[RPBE//r²SCAN+rVV10] β-Si3N4(0001) with 6.0 NH2 and 6.0 NH per nm², etch step (*N)2SiF2 + H(g) → (*N)SiF2• + *NH (H• breaking the Si-N back bond, from the N side; once the site has reacted with 1 HF; the site also has a dative bond to *NH2), 1.50 nm² cell (remark: r2SCAN+rVV10 missed its lab check on barriers; its electronic state is in doubt; semilocal DFT tends to lower or remove radicals' barriers): reverse barrier = 0.40 eV
[LAK on r²SCAN geometries] amorphous In-Ga-Zn oxide (In:Ga:Zn = 5:1:3), Ga atom (bonded to 4 O; 2.75 Å from the defect) at an O vacancy holding two H (charge 0; as two H on metals; the missing O was bonded to 3 In and 1 Ga; nearest metals Ga at 1.9 Å, In at 2.3 Å, In at 2.3 Å, In at 2.4 Å and In at 3.5 Å) (remark: such values missed their lab check; a learned potential made the glass): quadrupole coupling C_Q of ⁷¹Ga = -9.2 MHz
[DD-PBE0] interstitial oxygen in amorphous indium gallium zinc oxide (In:Ga:Zn = 2:1:1), at a site where it rests at charge 0 as a peroxide ion, with O bonded to In at 2.25 Å, In at 2.38 Å, In at 2.43 Å, and O bonded to In at 2.27 Å, Ga at 2.34 Å, In at 2.47 Å (remark: a learned potential made the glass; not checked against measurements, and a related check on crystals missed; a single hole may be bound too weakly; one site in one model; includes a lasting rearrangement of the glass): transition level below conduction band (0/-1) = 0.90 eV, transition level below conduction band (-1/-2) = 1.38 eV, transition level above valence band (0/-1) = 2.30 eV, transition level above valence band (-1/-2) = 1.83 eV
[PBE0-D3(BJ)//ωB97X-D3(BJ)] the gas-phase oxidative addition Ir(acac)(CO)2 + SiH2Cl2 → Ir(SiH2Cl)(acac)Cl(CO)2, acac: acetylacetonate (remark: the same calculation in ωB97M-V missed its lab check on transition metals' reaction enthalpies): reaction enthalpy at 298 K = -3.4 kJ/mol
[PBEsol ΔSCF on r²SCAN+rVV10 geometries] clean (101)-oriented anatase-type TiO₂ surface, O atom (in C5HF6O2; bonded to C, and to Ti of the surface; one of 2 alike) of reacted hexafluoroacetylacetone (enol) (split into C5HF6O2 (on Ti) and H (on O)), adsorbed at a surface density of 0.86 × 10¹⁴ per cm² (remark: its lab check passed, but had no case like this; other products may be lower): core-level O 1s binding energy (from the vacuum level of the adsorbate-free surface, calibrated to one measured line) = 537.36 eV, core-level O 1s binding-energy shift (relative to the substrate's own line) = 1.69 eV
[DFT (PBEsol)] H-terminated Si₀.₅Ge₀.₅(100)-(2×1) (one H per dimer atom), band of the Si-H stretch of SiH bonded to two Ge and Si (mixed with the Si-H stretch of SiH bonded to three Ge; 2 modes per cell) at the reacting site before the step Si-H* + Hf(NMe2)4 → Si-Hf(NMe2)3* + HNMe2, simulation cell of 1.2 nm² (remark: one random arrangement of the alloy): harmonic wavenumber (intensity-weighted mean) = 2094 cm-1
[HSE06 on r²SCAN geometries] carbon (C) (space group Fd3̄m), isotropic in-plane tensile strain, (110) orientation, out-of-plane lattice spacing optimized (remark: on a coarse k-mesh that may miss the band edges): band gap (at r2SCAN's highest stress) = 1.37 eV
[LAK on r²SCAN geometries] amorphous oxide with a metal composition of In:Ga:Zn = 2:2:1, O atom (bonded to 2 Ga and 1 Zn at 1.85 to 1.94 Å), quenched structure 8, no defects (remark: such values missed their lab check; a learned potential made the glass): quadrupole coupling C_Q of ¹⁷O = 5.79 MHz
[DFT (PBEsol)] C11b MoSi2(110) / 4 atomic planes of bcc Ta(110) / C11b MoSi2(110) junction, layers given from bottom to top, coincidence supercell of 3:7:3 surface cells, strain ≤ 2.1%, close-packed directions rotated by 6° then 6° from one crystal to the next (remark: the same calculation in r2SCAN missed its lab check; an idealized interface): work of adhesion (between the Ta and the upper MoSi2) = 4.57 J/m²
[r²SCAN+rVV10] bare Mo(100) following fluorine adsorption, 10.1 × 10¹⁴ cm⁻² F added, reaction HF(g) → F(surface) + 1/2 H2(g), cell area 0.79 nm² (remark: this method missed its lab check; r2SCAN+rVV10's magnetism here may be an artefact): mean reaction energy (from zero up to this coverage) = -1.74 eV
[DFT (r2SCAN)] amorphous oxide with a metal composition of In:Ga:Zn = 1:1:2, Zn atom (bonded to 4 O; 3.19 Å from the defect) at interstitial H (charge -1; as H on metal; nearest metals Ga at 1.6 Å, Ga at 2.4 Å, In at 2.4 Å, Zn at 2.5 Å and Zn at 3.2 Å) (remark: such values missed their lab check; a learned potential made the glass; usually not the lowest form at this charge): quadrupole coupling C_Q of ⁶⁷Zn = 21.2 MHz, field-gradient asymmetry η = 0.30
[transition-state theory on r²SCAN-D4//PBE0-D3(BJ)] gas-phase reaction IrF5 + H2 → IrHF4 + HF (remark: not checked against measurements; oxidative addition wasn't searched): log10 of the rate per molecule in s⁻¹ under 100 Pa of the co-reactant (200 °C) = 4.4, log10 of the rate per molecule in s⁻¹ under 100 Pa of the co-reactant (300 °C) = 4.2, log10 of the rate per molecule in s⁻¹ under 100 Pa of the co-reactant (400 °C) = 4.1
[r²SCAN ΔSCF] tetragonal strontium titanate, Zn_{Ti} center, charge -2, atom: O with 1 Ti at 1.83 Å, 1 Zn at 2.05 Å and 4 Sr at 2.59 to 2.88 Å, 2.0 Å from the defect (remark: such values missed their lab check): core-level O 1s binding-energy shift (relative to the same site in the perfect crystal) = -0.14 eV, core-level O 1s binding-energy shift (relative to the mean over O's sites in the perfect crystal) = -0.15 eV, initial-state part of the O 1s shift (relative to the same site in the perfect crystal) = -0.19 eV, final-state (screening) part of the O 1s shift (relative to the same site in the perfect crystal) = 0.05 eV
[optB86b-vdW on r²SCAN geometries] TaSi2 (space group P6222), Mg on Si's site, rich limits set by the pure elements or spontaneous vacancies, ignoring other compounds (remark: not checked against measurements): solution energy (Ta-rich, Mg from bulk Mg) = 0.51 eV, solution energy (Si-rich, Mg from bulk Mg) = 1.19 eV
[LAK with a full core hole on r²SCAN geometries] amorphous InGaZnO₄, O atom (of a hydroxyl; neighbours Zn at 2.00 Å (which has 4 O), Zn at 2.03 Å (4 O), Zn at 2.04 Å (4 O); H at 0.978 Å; 0.98 Å from the defect) at interstitial H (charge +1; as a hydroxyl; nearest metals Zn at 2.3 Å, Zn at 2.6 Å, Zn at 2.6 Å, Zn at 2.7 Å and Ga at 2.8 Å), spectral broadening 1 eV, measured ZnO peak used as the energy calibration standard (remark: not checked against measurements; a learned potential made the glass): peak cross-section of the O K-edge absorption (the only peak) = 1.50 Mb
[r²SCAN+rVV10] clean Ru(0001) surface, reaction Ru(EtCp)2 → C14H17Ru* + H* (by C-H scission; Ru(EtCp)2 = bis(ethylcyclopentadienyl)ruthenium) at a full inhibitor layer of diethyl sulfide (bound by Et2S → C2H5S* + C2H5*; 2.5 per nm²), less one molecule per cell,, supercell area of 1.57 nm² (remark: an unconfirmed saddle; the inhibitors move aside, over an unknown barrier): Bader charge of the reacting Ru atom at the transition state = 0.11 e, Bader charge of the reacting C atom at the transition state = -0.27 e, Bader charge of the reacting H atom at the transition state = -0.01 e
[DFT (r2SCAN)] zinc-blende GaAs (space group F-43m), interstitial O, charge 0, C1 symmetry, atom: the defect's O, with 1 As and 1 Ga as neighbours: bond angle As-O-Ga = 135 degrees
[ωB97M-V//r²SCAN+rVV10] bare β-Ga2O3(010), reaction Ga* + Hhfac(g) → Ga(hfac)* + H* (on O) at a top Ga atom (originally bonded to 3 O), 1.37 nm² cell (remark: not checked against measurements; the surface is metastable, as it has a lower form): reaction energy of the ligand's uptake = -3.26 eV
[r²SCAN with semicore states] amorphous In-Ga-Zn oxide (In:Ga:Zn = 4:2:3), O atom (bonded to 2 In and 1 Ga at 1.81 to 2.25 Å), defect-free, quenched sample 4 (remark: such values missed their lab check; a learned potential made the glass): quadrupole coupling C_Q of ¹⁷O = 3.85 MHz
[r²SCAN + one-dimensional multiphonon theory with HSE06 coupling] α-quartz silica (space group P3₂21), B_{Si}-Hᵢ complex, M_tot = 1 μ_B at q = -1, M_tot = 0 μ_B at q = -2 (remark: one charge is never the lowest (negative U); it has rearranged away from the named sites; the pair isn't bound at some charges; one vibration describes it poorly; the repulsion is overstated; depends on where the coupling is taken; such values missed their lab check badly, and real capture can be far faster): direct multiphonon capture cross-section at 300 K (electron capture at charge -1) = 9.2e-20 cm²
[PBEsol at r²SCAN's lattice] 4H-silicon carbide, Cᵢ-Nᵢ complex, 4H polytype, charge -1, C1 symmetry, local vibrational mode: the 3rd highest of 7: harmonic wavenumber = 1068 cm-1
[HSE06 on r²SCAN+rVV10 geometries] Gd/Ta co-substituted Pca2₁ Hf₀.₅Zr₀.₅O₂ (Gd on 12.5% of cation sites, Ta on 12.5% of cation sites), unstressed, one Hf₁₂Zr₁₂Gd₄Ta₄O₆₄ SQS, uniform polarization inversion, polar → tetragonal → reversed polar (remark: not checked against measurements): switching barrier = 31.4 meV per formula unit
[ωB97M-V/SMD//B3LYP-D4] HO₂⁻-driven oxidation in aqueous medium of the Si–Ge bond in a cluster mimicking SiGe beneath a native oxide film (Si(OSiH₃)₂(GeH₃)-GeH₃), multistep oxidation in 1 M etchant with 3 extra explicit solvent waters (remark: this method missed its lab check): electronic energy of the reactant complex relative to the separated reactants = -32.7 kJ/mol, electronic energy of the intermediate relative to the separated reactants (adduct) = -82.2 kJ/mol, electronic energy of the second transition state relative to the separated reactants (Ge-O forms, Si-Ge breaks and O-O breaks) = -56.4 kJ/mol, electronic energy of the product complex relative to the separated reactants = -539.3 kJ/mol
[transition-state theory on RPBE with r²SCAN+rVV10's prefactor] Ag/Cu(100) (single adatom, 1.5% biaxial tensile strain) (remark: not checked against measurements): rate per path of hopping in the easiest direction (25 °C) = 1.9e+06 s⁻¹, rate per path of hopping in the easiest direction (100 °C) = 3.2e+07 s⁻¹, rate per path of hopping in the easiest direction (250 °C) = 7.9e+08 s⁻¹, rate per path of hopping in the easiest direction (400 °C) = 4.7e+09 s⁻¹
[PBE0-D3(BJ)] gas-phase reaction HfEt2 → HfEt + Et (remark: not checked against measurements): bond dissociation enthalpy at 298 K = 274.5 kJ/mol, reaction entropy at 298 K and 1 bar = 172 J/(mol K)
[HSE06 (partly with r²SCAN force constants) + T-matrix and Boltzmann transport] baddeleyite-type hafnium oxide, F_{O} center, O site with CN = 3, q = -1, defect conc. 1E20/cm3, excl. free-carrier scattering, direction-averaged (remark: the same calculation in r2SCAN missed its lab check on dopants that give free carriers; the defect's scattering is probably a little low; the change in the bonds probably reaches beyond the atoms calculated; the host's anharmonic force constants fit less well than usual): lattice thermal conductivity at 300 K (free paths limited by boundaries to 20 nm) = 4.84 W/(m K), lattice thermal conductivity at 300 K (free paths limited by boundaries to 100 nm) = 7.38 W/(m K), lattice thermal conductivity at 300 K (free paths limited by boundaries to 1000 nm) = 10.3 W/(m K)
[r²SCAN+rVV10//rev-vdW-DF2] SiF₂N(CH₃)₂* ⟶ SiFN(CH₃)₂* + F* at the Si-terminated (011) facet of RhSi (MnP structure type, lattice constants b < a < c) (remark: the same calculation in rev-vdW-DF2 missed its lab check): activation barrier from the adsorbed reactant = 0.76 eV
[HSE06 on r²SCAN+rVV10 geometries] H-MoSTe/WSe₂ van der Waals bilayer (AbA BaB, upper layer ordered Te-Mo-S from the interface), atomic planes listed from the bottom, A/B/C for anions, layers strained to share one in-plane unit cell (remark: not checked against measurements): theoretical band gap = 1.2 eV
[HSE06 (partly with r²SCAN force constants) + T-matrix and Boltzmann transport] wurtzite aluminum nitride, B_{N} center, defect charge -2, conc. 1E20 cm-3, w/o free-carrier scattering, directional avg. (remark: the same calculation in r2SCAN missed its lab check on dopants that give free carriers; the defect's scattering is probably a little low; the change in the bonds probably reaches beyond the atoms calculated): lattice thermal conductivity at 200 K = 294 W/(m K), lattice thermal conductivity at 400 K = 142 W/(m K), lattice thermal conductivity at 600 K = 96.1 W/(m K)
[r²SCAN-D4//ωB97X-D3(BJ)] product complex of the gas-phase reaction Hf(N(CH3)2)3Cp + C6H5OH → Hf(OC6H5)(N(CH3)2)2Cp + HN(CH3)2, singlet; second reactant: a molecular model of a phenolic hydroxyl; surface modeled: an oxidised carbon mask, or a resist (remark: not checked against measurements): enthalpy at 298 K relative to the separated reactants = -127.7 kJ/mol
[RPBE + harmonic transition-state theory on rescaled r²SCAN geometries and vibrations] Ti2AlC (space group P63/mmc), B migration by the interstitial mechanism, in the fastest direction, within the (001) plane, under 1 bar each of B2H6 and H2, as if the solution stayed dilute and no compound formed (remark: not checked against measurements; beyond the dilute limit, so only a formal value): log10 of the permeability in atoms/(m s) (100 °C) = 10.5, log10 of the permeability in atoms/(m s) (400 °C) = 18.3, log10 of the permeability in atoms/(m s) (800 °C) = 22.0
[r²SCAN with HSE06 band edges] ordered Ga₀.₁₂₅Al₀.₈₇₅N (space group Cm), C_{Al} center, atomically ordered alloy, substitution at the 4b Wyckoff site, 4 neighbouring N atoms, average site–N distance 1.89 Å (remark: this method missed its lab check): highest stable charge = 1 e, lowest stable charge = -1 e